Calculated properties

La<sub>4</sub>Te<sub>2</sub>SeS (No. 10); DFT-r2SCAN; mean distance from La to its 6 nearest neighbours: 3.133 Å